Calculated properties

CoPtNi (space group Imm2), -0.75% uniaxial strain along [100] / EAM (force field) / energy relative to the unstrained cell 0.316 meV/atom / uniaxial stress, positive in tension -1.173 GPa
ZnHgSSe (space group #156), (10-10)-plane biaxial strain: -2.4% / PBEsol / energy relative to the unstrained cell 8.032 meV/atom / mean in-plane stress, positive in tension -2.222 GPa
β-Y2Si2O7, under biaxial strain of +1.6% in the (100) plane, other dimensions fixed / MACE-MPA-0+D3(BJ) (machine-learned potential) / energy relative to the unstrained cell 5.780 meV/atom / mean in-plane stress, positive in tension 4.279 GPa
HgCdSSe (space group #156), -0.75% uniaxial deformation along [11-20] / LDA / energy relative to the unstrained cell 0.152 meV/atom / uniaxial stress, positive in tension -0.259 GPa
antiferrodistortive TiEuO3, (001)-plane biaxial strain: +1.2% / MACE-MPA-0 (machine-learned potential) / energy relative to the unstrained cell 3.127 meV/atom / mean in-plane stress, positive in tension 3.365 GPa
ZnHg2CdS4 (space group #8), [010]–[100] shear strain: +4.5% / Stillinger-Weber (force field) / energy relative to the unstrained cell 3.315 meV/atom / shear stress 1.005 GPa
Mg3ZnO4 (space group R-3m), -0.75% biaxial strain in the (10-10) plane / PET-OMat-S+D3(BJ) (machine-learned potential) / energy relative to the unstrained cell 1.188 meV/atom / mean in-plane stress, positive in tension -2.740 GPa
NiPtGeSi (space group #31), -1.5% uniaxial deformation along [010] / PET-OMat-S (machine-learned potential) / energy relative to the unstrained cell 0.849 meV/atom / uniaxial stress, positive in tension -1.179 GPa